First-principles data

compound, space group, theory, DOS at the Fermi level (SOC included) [per eV per atom]
Y₅Cu₂Au₃Al₁₅, I4mm, DFT (r2SCAN), 0.24